First-principles data

Task: estimate the GW (G0W0@PBEsol) result for the magnesium beryllium nitride MgBe2N2 [No. 164] (at 1.5 GPa).
Answer: theoretical band gap 5.7 eV